Simulation summary

HSE06 hybrid DFT run on Rb₂Ba₂BiSb (P-4m2) finished: ρ = 4.256 g/cm3, average nearest-neighbor distance = 3.658 Å, a-axis length = 5.982 Å, cell parameter along the c axis = 16.93 Å, average nearest-neighbor distance at the 4-coordinate Rb site = 3.664 Å
rVV10 run on Sn₄N₄At₃Br (Fmm2) finished: computed Eg = 0.00 eV
DD-r2SCANH run on Ba₂CaZn₃O₃S₃ (R3), (0001)-plane biaxial strain: -1.5% finished: computed Eg = 4.61 eV
AM05 run on SrCaAgP (F-43m) finished: bulk modulus = 46 GPa
HSE06 hybrid DFT run on TaPt₂ (Immm), under 3 GPa pressure finished: computed Eg = 0.00 eV
MACE-MPA-0 (machine-learned potential) run on BaNi₂Al₂ (C2/m) finished: ΔEf = -0.30 eV/atom
PET-OMat-S (machine-learned potential) run on Pb₅Hg₂S₆Se (Imm2) finished: minimum optical phonon frequency ω_min at the Γ point (imaginary modes negative) = -29.42 cm^-1
GGA-PBEsol run on InGa₅P₆ (P3m1) (remark: without LO-TO splitting) finished: ω_max(Γ) = 383 cm^-1